Computed values

At the DFT-PBEsol level, InFeCl6 [No. 2] shows an elastic Debye temperature of 286.8 K.
At the hybrid DFT (HSE06) level, MnHgS2 [No. 26] (remark: not the ground state) shows a volume of 24.2 Å³ per atom.
According to rev-vdW-DF2, LuRh2PtB [No. 123] has a bulk modulus of 202 GPa.
According to hybrid DFT (HSE06), Ca2Rh3Zn [R-3m] has a bulk modulus of 111 GPa.